CuI (copper(I) iodide), 2D form | GGA-PBEsol | electron affinity: 2.75 eV
WMoS3Se, 2D form, +0.8% in-plane uniaxial strain perpendicular to the shortest lattice vector | GGA-PBEsol (remark: doubtful) | electron affinity: 4.10 eV